Compound & Symmetry & System & Theory & Remark & Isotropic ³¹P hyperfine coupling constant [MHz] & b(³¹P) (A∥ = a + 2b) [MHz] \\
\hline
zinc-blende GaP & F$\bar{4}$3m & Ga-site As (As$_{Ga}$), charge -1, spin 1/2, about C3v symmetry, nucleus: P with 3 Ga at 2.32 Å, 3.17 Å from the atom with the most spin & r²SCAN on HSE06 geometries & the isotropic part lacks core polarization & 125 & 6.37 \\
zinc-blende InP & F-43m & C on P's site next to Cd on In's site, charge -1, spin 1/2, about C3v symmetry, nucleus: P with 4 In at 2.55 to 2.61 Å, 3.93 Å from the atom with the most spin, mean of 3 alike & PBEsol on HSE06 geometries & the isotropic part lacks core polarization; in a test radical the isotropic part was over 25% off the all-electron value & 37.4 & 17.6 \\